According to DFT-PBEsol, Ti₅Sn₄ (P6₃/mcm, hexagonal) has a shear modulus of elasticity of 71 GPa and a Young's modulus E of 178 GPa.
At the r²SCAN+U level, huntite-type HoFe₃(BO₃)₄ (R32, rhombohedral) shows a shear modulus of elasticity of 62 GPa and a Young's modulus E of 167 GPa.
At the DFT (r2SCAN) level, Ba₅Si₂N₆ (P2₁2₁2₁, orthorhombic) shows a shear modulus of elasticity of 26 GPa and a Young's modulus E of 69 GPa.
According to r²SCAN+rVV10, Ag₂BeSiTe₄ (I-42m, tetragonal) has a shear modulus of elasticity of 18 GPa and a Young's modulus E of 48 GPa.
According to DFT-PBEsol, Fe2B (I4/mcm) has a shear modulus of elasticity of 161 GPa and a Young's modulus E of 395 GPa. In experiments on Fe2B (I4/mcm), the Young's modulus is 284 GPa (298 K).
At the DFT (r2SCAN) level, Nb₄Au (Fmmm, orthorhombic) shows a shear modulus of elasticity of 43 GPa and a Young's modulus E of 119 GPa.
At the r²SCAN+D4 level, LiPH2Se2 (C2/m) shows a shear modulus of elasticity of 7 GPa and a Young's modulus E of 18 GPa.
At the DFT-PBEsol level, La₂Pt₄B (P2₁/m, monoclinic) shows a shear modulus of elasticity of 29 GPa and a Young's modulus E of 80 GPa.
According to DFT (r2SCAN), Nd₃BiO₆ (Ia-3, cubic) has a shear modulus of elasticity of 48 GPa and a Young's modulus E of 129 GPa.
At the DFT (r2SCAN) level, In2IrO6 (P321) shows a shear modulus of elasticity of 61 GPa and a Young's modulus E of 164 GPa.
At the DFT (r2SCAN) level, Th5PSe4 (C2/m) shows a shear modulus of elasticity of 34 GPa and a Young's modulus E of 91 GPa.
According to DFT (r2SCAN), Zr₅NbC₆ (C2/m, monoclinic) has a shear modulus of elasticity of 185 GPa and a Young's modulus E of 444 GPa.
At the DFT (r2SCAN) level, Fe₃Co₄Si (I4/mmm, tetragonal) shows a shear modulus of elasticity of 122 GPa and a Young's modulus E of 306 GPa.
At the DFT (r2SCAN) level, Zn₂Sc₂O₅ (R3m, rhombohedral) shows a shear modulus of elasticity of 56 GPa and a Young's modulus E of 150 GPa.
According to DFT (r2SCAN), AgBe₁₆Sn₁₅As₃₂ (P-4, tetragonal) has a shear modulus of elasticity of 38 GPa and a Young's modulus E of 96 GPa.
According to DFT (r2SCAN), W₇Mo₂₄Pt (Fm-3m, cubic) has a shear modulus of elasticity of 130 GPa and a Young's modulus E of 337 GPa.
According to DFT (r2SCAN), ordered MnSb₀.₂₅As₀.₇₅ (P-6m2, hexagonal) has a shear modulus of elasticity of 38 GPa and a Young's modulus E of 95 GPa.
At the DFT (r2SCAN) level, Er₃Co₂Ga₉ (Immm, orthorhombic) shows a shear modulus of elasticity of 71 GPa and a Young's modulus E of 173 GPa.
At the DFT (r2SCAN) level, DyPd₇Au₄ (P4/mmm, tetragonal) shows a shear modulus of elasticity of 36 GPa and a Young's modulus E of 101 GPa.
According to r²SCAN+U, MnAlF₅ (Cmcm, orthorhombic) has a shear modulus of elasticity of 41 GPa and a Young's modulus E of 109 GPa.
According to r²SCAN+U, Li2NiSn3O8 (R-3m) has a shear modulus of elasticity of 66 GPa and a Young's modulus E of 165 GPa.
At the DFT (r2SCAN) level, Pd₃Al₂ (Pnma, orthorhombic) shows a shear modulus of elasticity of 47 GPa and a Young's modulus E of 130 GPa.
At the DFT (r2SCAN) level, M'-fergusonite HoTaO₄ shows a shear modulus of elasticity of 79 GPa and a Young's modulus E of 204 GPa.
At the r²SCAN+rVV10 level, witherite (BaCO₃) shows a shear modulus of elasticity of 24 GPa and a Young's modulus E of 63 GPa.
According to DFT (r2SCAN), YHf₂N₃ (C2/m, monoclinic) has a shear modulus of elasticity of 170 GPa and a Young's modulus E of 414 GPa.
At the DFT (r2SCAN) level, Hf6Rh7Al16 (Fm-3m) shows a shear modulus of elasticity of 77 GPa and a Young's modulus E of 198 GPa.
According to DFT (r2SCAN), LiZr₃Te₆ (P-3m1, trigonal) has a shear modulus of elasticity of 19 GPa and a Young's modulus E of 45 GPa.
At the DFT (r2SCAN) level, MnNi₄Al₃ (Im-3m, cubic) shows a shear modulus of elasticity of 88 GPa and a Young's modulus E of 225 GPa.
According to DFT (r2SCAN), Lu5Pb3 (P63/mcm) has a shear modulus of elasticity of 46 GPa and a Young's modulus E of 113 GPa.
According to r²SCAN+rVV10, Pb₁₅SbSe₁₆ (Im-3m, cubic) has a shear modulus of elasticity of 23 GPa and a Young's modulus E of 61 GPa.
According to DFT (r2SCAN), monoclinic Sr₂ZnWO₆ has a shear modulus of elasticity of 61 GPa and a Young's modulus E of 161 GPa.
According to DFT (r2SCAN), Ba₂MgAsP (Cmc2₁, orthorhombic) has a shear modulus of elasticity of 24 GPa and a Young's modulus E of 60 GPa.